DFT results

compound & case & theory & remark & initial-state O 1s binding energy relative to the average for oxygen in the defect-free film [eV] & O 1s binding energy shift in the initial-state approximation, relative to the same atom without the defect [eV] \\
\hline
amorphous In-Zn mixed oxide with a molar In-to-Zn ratio of 5:1 & O atom (bonded to 2 In and 2 Zn; 3.28 Å from the defect) at an O vacancy holding one H (charge +1; as H on metal; the missing O was bonded to 3 In; nearest metals In at 1.9 Å, In at 2.0 Å, In at 2.1 Å, Zn at 3.5 Å and In at 3.5 Å) & DFT-r2SCAN & not checked against measurements; a learned potential made the glass; without the cell's charged background, about 0.2 eV higher per unit of positive charge; with the core hole its sign may differ & 0.14 & 0.04 \\
amorphous InGaZnO$_{4}$ & O atom (bonded to 3 In; 2.93 Å from the defect) at an O vacancy with one H 4.0 Å away (charge -1; as H on metal; the missing O was bonded to 1 In, 1 Ga and 1 Zn; the metals nearest to the vacant site are Ga at 1.4 Å, In at 1.7 Å, Zn at 2.2 Å, Zn at 3.3 Å and In at 3.5 Å) & DFT-r2SCAN & not checked against measurements; a learned potential made the glass; metals trap two of the electrons, and in HSE06 such forms are almost never as stable as charge +1; without the cell's charged background, about 0.2 eV higher per unit of positive charge; with the core hole its sign may differ & -0.36 & 0.03 \\
amorphous In-Ga-Zn oxide (In:Ga:Zn = 5:1:6) & O atom (bonded to 1 In and 2 Zn; 3.99 Å from the defect) at interstitial H (charge +1; as a hydroxyl; nearest metals Zn at 2.2 Å, In at 2.5 Å, Zn at 2.5 Å, In at 2.5 Å and In at 2.6 Å) & DFT-r2SCAN & not checked against measurements; a learned potential made the glass; without the cell's charged background, about 0.2 eV higher per unit of positive charge; with the core hole its sign may differ & -0.13 & 0.00 \\
amorphous In-Ga mixed oxide with a molar In-to-Ga ratio of 1:5 & O atom (bonded to 1 In and 2 Ga; 2.96 Å from the defect) at an O vacancy holding one H (charge +1; as H on metal; the missing O was bonded to 3 Ga; nearest metals Ga at 1.9 Å, Ga at 2.1 Å, Ga at 2.4 Å, Ga at 3.4 Å and Ga at 3.6 Å) & DFT-r2SCAN & not checked against measurements; a learned potential made the glass; includes a lasting rearrangement of the glass; without the cell's charged background, about 0.2 eV higher per unit of positive charge; with the core hole its sign may differ & -0.11 & -0.12 \\
amorphous In-Zn mixed oxide with a molar In-to-Zn ratio of 1:3 & O atom (bonded to 1 In and 3 Zn; 2.55 Å from the defect) at an O vacancy (charge +2; the missing O was bonded to 1 In and 3 Zn; nearest metals Zn at 2.2 Å, Zn at 2.2 Å, In at 2.6 Å, Zn at 2.6 Å and Zn at 3.5 Å) & DFT-r2SCAN & not checked against measurements; a learned potential made the glass; without the cell's charged background, about 0.2 eV higher per unit of positive charge; with the core hole its sign may differ & 0.23 & 0.29 \\
amorphous In-Ga mixed oxide with a molar In-to-Ga ratio of 3:1 & O atom (bonded to 3 In and 1 Ga; 3.86 Å from the defect) at an O vacancy (charge +2; the missing O was bonded to 2 In and 1 Ga; nearest metals Ga at 2.1 Å, In at 2.5 Å, In at 2.7 Å, In at 3.1 Å and In at 3.2 Å) & DFT-r2SCAN & not checked against measurements; a learned potential made the glass; without the cell's charged background, about 0.2 eV higher per unit of positive charge; with the core hole its sign may differ & 0.63 & 0.17 \\
amorphous Ga-Zn mixed oxide with a molar Ga-to-Zn ratio of 1:5 & O atom (of a hydroxyl; neighbours Zn at 1.92 Å (which has 4 O), Zn at 2.08 Å (5 O), Zn at 2.09 Å (4 O); H at 1.003 Å; 1.0 Å from the defect) at interstitial H (charge +1; as a hydroxyl; nearest metals Zn at 2.5 Å, Zn at 2.6 Å, Zn at 2.6 Å, Zn at 2.7 Å and Zn at 2.7 Å) & DFT-r2SCAN & not checked against measurements; a learned potential made the glass; includes a lasting rearrangement of the glass; without the cell's charged background, about 0.2 eV higher per unit of positive charge; with the core hole its sign may differ & 0.85 & 0.90 \\
amorphous In-Ga-Zn oxide (In:Ga:Zn = 1:2:1) & O atom (bonded to 2 Ga and 1 Zn; 3.76 Å from the defect) at an O vacancy with one H 3.9 Å away (charge -1; as H on metal; the missing O was bonded to 2 Ga and 1 Zn; the metals nearest to the vacant site are Ga at 1.3 Å, Ga at 2.1 Å, In at 2.1 Å, Ga at 3.3 Å and Ga at 3.4 Å) & DFT-r2SCAN & not checked against measurements; a learned potential made the glass; metals trap two of the electrons, and in HSE06 such forms are almost never as stable as charge +1; without the cell's charged background, about 0.2 eV higher per unit of positive charge; with the core hole its sign may differ & -0.82 & -0.09 \\
amorphous In-Ga mixed oxide with a molar In-to-Ga ratio of 1:2 & O atom (bonded to 1 In and 2 Ga; 2.61 Å from the defect) at an O vacancy holding one H (charge +1; as H on metal; the missing O was bonded to 1 In and 3 Ga; nearest metals Ga at 1.9 Å, Ga at 1.9 Å, Ga at 2.4 Å, In at 2.7 Å and Ga at 3.2 Å) & DFT-r2SCAN & not checked against measurements; a learned potential made the glass; without the cell's charged background, about 0.2 eV higher per unit of positive charge; with the core hole its sign may differ & 0.58 & 0.42 \\
a-In–Ga–Zn–O with cation ratio In:Ga:Zn = 3:1:1 & O atom (of a hydroxyl; neighbours Ga at 2.07 Å (which has 5 O), Ga at 2.23 Å (6 O), In at 2.26 Å (6 O); H at 0.984 Å; 0.98 Å from the defect) at interstitial H (charge -1; as a hydroxyl; nearest metals Ga at 2.5 Å, In at 2.7 Å, Ga at 2.7 Å, In at 2.9 Å and Ga at 3.1 Å) & DFT-r2SCAN & not checked against measurements; a learned potential made the glass; it may ionize in a larger cell; metals trap two of the electrons, and in HSE06 such forms are almost never as stable as charge +1; includes a lasting rearrangement of the glass; without the cell's charged background, about 0.2 eV higher per unit of positive charge; with the core hole its sign may differ & 0.64 & 0.38 \\
amorphous In-Ga-Zn oxide (In:Ga:Zn = 5:1:3) & O atom (bonded to 2 In and 2 Zn; 3.76 Å from the defect) at interstitial H (charge -1; as a hydroxyl; nearest metals Zn at 2.3 Å, Zn at 2.4 Å, In at 2.5 Å, Zn at 2.7 Å and Ga at 2.8 Å) & DFT-r2SCAN & not checked against measurements; a learned potential made the glass; the structure isn't a minimum in HSE06; it may ionize in a larger cell; metals trap two of the electrons, and in HSE06 such forms are almost never as stable as charge +1; includes a lasting rearrangement of the glass; without the cell's charged background, about 0.2 eV higher per unit of positive charge; with the core hole its sign may differ & -0.06 & -0.30 \\
amorphous Ga-Zn oxide (Ga:Zn = 1:1) & O atom (bonded to 1 Ga and 3 Zn; 3.92 Å from the defect) at interstitial H (charge +1; as a hydroxyl; nearest metals Zn at 2.5 Å, Ga at 2.5 Å, Zn at 2.5 Å, Zn at 2.6 Å and Ga at 2.8 Å) & DFT-r2SCAN & not checked against measurements; a learned potential made the glass; includes a lasting rearrangement of the glass; without the cell's charged background, about 0.2 eV higher per unit of positive charge; with the core hole its sign may differ & 0.18 & 0.10 \\
a-In–Ga–Zn–O with cation ratio In:Ga:Zn = 2:1:3 & O atom (bonded to 1 In and 3 Zn; 2.78 Å from the defect) at interstitial H (charge +1; as a hydroxyl; nearest metals Zn at 2.2 Å, Zn at 2.4 Å, Zn at 2.4 Å, Zn at 2.5 Å and Zn at 3.2 Å) & DFT-r2SCAN & not checked against measurements; a learned potential made the glass; includes a lasting rearrangement of the glass; without the cell's charged background, about 0.2 eV higher per unit of positive charge; with the core hole its sign may differ & 0.07 & 0.14 \\
a-In–Ga–Zn–O with cation ratio In:Ga:Zn = 4:1:1 & O atom (bonded to 2 In and 1 Ga; 3.33 Å from the defect) at an O vacancy holding two H (charge 0; as two H on metals; the missing O was bonded to 3 In; nearest metals In at 2.1 Å, In at 2.2 Å, In at 2.2 Å, In at 3.0 Å and In at 3.4 Å) & DFT-r2SCAN & not checked against measurements; a learned potential made the glass; with the core hole its sign may differ & -0.05 & 0.04 \\
amorphous Ga-Zn mixed oxide with a molar Ga-to-Zn ratio of 2:1 & O atom (bonded to 2 Ga and 2 Zn; 3.11 Å from the defect) at interstitial H (charge +1; as a hydroxyl; nearest metals Ga at 2.3 Å, Zn at 2.4 Å, Ga at 2.5 Å, Ga at 2.5 Å and Zn at 2.6 Å) & DFT-r2SCAN & not checked against measurements; a learned potential made the glass; without the cell's charged background, about 0.2 eV higher per unit of positive charge; with the core hole its sign may differ & 0.42 & 0.15 \\
amorphous Ga-Zn mixed oxide with a molar Ga-to-Zn ratio of 1:2 & O atom (bonded to 1 Ga and 2 Zn; 3.74 Å from the defect) at an O vacancy (charge +2; the missing O was bonded to 1 Ga and 3 Zn; nearest metals Zn at 2.3 Å, Zn at 2.4 Å, Zn at 2.7 Å, Ga at 3.0 Å and Ga at 3.5 Å) & DFT-r2SCAN & not checked against measurements; a learned potential made the glass; without the cell's charged background, about 0.2 eV higher per unit of positive charge; with the core hole its sign may differ & 0.20 & 0.11 \\